Calculated properties

| Formula | System | Method | Remark | Result |
|---|---|---|---|---|
| SiO2(101) (α-cristobalite, 4.9 single silanols/nm²) | reaction O-Si(SiCl3)Cl2* + glycol → O-Si(SiCl3)Cl(OCH2CH2OH)* + HCl (co-reactant's ligand exchange; following O-H* + Si2Cl6 → O-Si(SiCl3)Cl2* + HCl; the grafted Si is bonded to one O of the surface; SiCl3 = trichlorosilyl), 1.63 nm² cell | transition-state theory on HSE06-D3(BJ)//r²SCAN+rVV10 with a CCSD(T) cluster correction | r2SCAN+rVV10 missed its lab check on barriers; a higher saddle may lie on the way | log10 of the rate of crossing the barrier in s⁻¹ (from the gas at 1 Torr, per free site, 100 °C) 1.9; log10 of the rate of crossing the barrier in s⁻¹ (from the gas at 1 Torr, per free site, 200 °C) 1.1; log10 of the rate of crossing the barrier in s⁻¹ (from the gas at 1 Torr, per free site, 300 °C) 0.7; log10 of the rate of crossing the barrier in s⁻¹ (from the gas at 1 Torr, per free site, 400 °C) 0.3; log10 of the rate constant of crossing the barrier in s⁻¹ (from the adsorbed state, 100 °C) 3.6; log10 of the rate constant of crossing the barrier in s⁻¹ (from the adsorbed state, 200 °C) 5.5 |
| NH2/NH-terminated β-Si3N4(0001) (6.0 and 6.0 nm⁻², respectively) | reaction N-Zr(NH2)(NMe2)2* + NH3 → N-Zr(NH2)2(NMe2)* + HNMe2 (co-reactant's ligand exchange; following N-H* + Zr(NMe2)4 → N-Zr(NMe2)3* + HNMe2 and then N-Zr(NMe2)3* + NH3 → N-Zr(NH2)(NMe2)2* + HNMe2; the grafted Zr is bonded to one NH and one NH2 of the surface), 1.50 nm² cell | transition-state theory on HSE06-D3(BJ)//r²SCAN+rVV10 with a CCSD(T) cluster correction | r2SCAN+rVV10 missed its lab check on barriers; the products lie above the transition state | log10 of the rate of crossing the barrier in s⁻¹ (from the gas at 1 Torr, per free site, 100 °C) -2.8; log10 of the rate of crossing the barrier in s⁻¹ (from the gas at 1 Torr, per free site, 200 °C) -1.7; log10 of the rate of crossing the barrier in s⁻¹ (from the gas at 1 Torr, per free site, 300 °C) -1.0; log10 of the rate of crossing the barrier in s⁻¹ (from the gas at 1 Torr, per free site, 400 °C) -0.4; log10 of the rate constant of crossing the barrier in s⁻¹ (from the adsorbed state, 100 °C) 1.8; log10 of the rate constant of crossing the barrier in s⁻¹ (from the adsorbed state, 200 °C) 4.2 |
| Ge(100)(2×1) with two Br atoms per dimer (one on each Ge) | etch step Br2(g) → Br (on a further Ge) + Br (on the site's neighbour Ge and the site's own Ge), with the surface's Ge-Ge (the named bond) parted (the first reaction of Br2 near the Ge-Ge back bond of (*Ge)2(*GeBr)GeBr), 1.28 nm² cell | transition-state theory on HSE06-D3(BJ)//r²SCAN+rVV10 | r2SCAN+rVV10 missed its lab check on barriers; a higher saddle may lie on the way; another bond may react more easily | log10 of the rate of crossing the barrier in s⁻¹ (from the gas at 1 Torr, per free site, 25 °C) -14.4; log10 of the rate of crossing the barrier in s⁻¹ (from the gas at 1 Torr, per free site, 250 °C) -7.4; log10 of the rate of crossing the barrier in s⁻¹ (from the gas at 1 Torr, per free site, 600 °C) -3.5; log10 of the rate constant of crossing the barrier in s⁻¹ (from the adsorbed state, 25 °C) -8.6; log10 of the rate constant of crossing the barrier in s⁻¹ (from the adsorbed state, 250 °C) 0.3; log10 of the rate constant of crossing the barrier in s⁻¹ (from the adsorbed state, 600 °C) 5.0 |
| bare GaN(10-10) surface | reaction AsH3(g) → AsH2* + H* (dissociative adsorption; AsH2 goes to the Ga atom and H to the N atom) at two top atoms that face each other across a trough (bare Ga and bare N), 1.32 nm² cell | transition-state theory on RPBE//r²SCAN+rVV10 | r2SCAN+rVV10 missed its lab check on barriers | log10 of the rate of crossing the barrier in s⁻¹ (from the gas at 1 Torr, per free site, 1100 °C) 2.6 |
| diamond(111) bearing one F atom on each of its top C atoms | etch step (*C)3CF + HF(g) → (*C)2CF2 + *CH (HF breaking the C-C back bond), 0.88 nm² cell | transition-state theory on HSE06-D3(BJ)//r²SCAN+rVV10 with a ωB97M-V cluster correction | r2SCAN+rVV10 missed its lab check on barriers | log10 of the rate of crossing the barrier in s⁻¹ (from the gas at 1 Torr, per free site, 25 °C) -174.0; log10 of the rate of crossing the barrier in s⁻¹ (from the gas at 1 Torr, per free site, 250 °C) -98.3; log10 of the rate of crossing the barrier in s⁻¹ (from the gas at 1 Torr, per free site, 600 °C) -58.0 |
| Si0.5Ge0.5(100)-(2×1), with one F on each dimer atom | etch step F2(g) → F (on a further Ge) + F (on its neighbour Ge and a further Ge), with the surface's Ge-Ge parted (the first reaction of F2 near the Si-Ge back bond of (*Ge)2SiF2; once the site has reacted with 1 F2), near the site: one Ge atom starts bonded to Si at 2.37, Ge at 2.43, Ge at 2.44, Ge at 2.44 Å, 1.22 nm² cell | transition-state theory on rev-vdW-DF2//r²SCAN+rVV10 | r2SCAN+rVV10 missed its lab check on barriers; another bond may react more easily; one random arrangement of the alloy | log10 of the rate of crossing the barrier in s⁻¹ (from the gas at 1 Torr, per free site, 25 °C) 4.4; log10 of the rate of crossing the barrier in s⁻¹ (from the gas at 1 Torr, per free site, 250 °C) 4.0; log10 of the rate of crossing the barrier in s⁻¹ (from the gas at 1 Torr, per free site, 600 °C) 3.9 |
| Si(100)(2×1) with two H atoms per dimer (one on each Si) | etch step (*Si)2(*SiH)Si• + CHF3(g) → (*Si)2(*SiH)SiF + CHF2(g) (the dangling bond taking F from CHF3), 1.18 nm² cell | transition-state theory on HSE06-D3(BJ)//r²SCAN+rVV10 with a ωB97M-V cluster correction | r2SCAN+rVV10 missed its lab check on barriers; semilocal DFT tends to lower or remove radicals' barriers | log10 of the rate of crossing the barrier in s⁻¹ (from the gas at 1 Torr, per free site, 25 °C) -20.3; log10 of the rate of crossing the barrier in s⁻¹ (from the gas at 1 Torr, per free site, 250 °C) -10.3; log10 of the rate of crossing the barrier in s⁻¹ (from the gas at 1 Torr, per free site, 600 °C) -4.7; log10 of the rate constant of crossing the barrier in s⁻¹ (from the adsorbed state, 25 °C) -11.8; log10 of the rate constant of crossing the barrier in s⁻¹ (from the adsorbed state, 250 °C) -1.1 |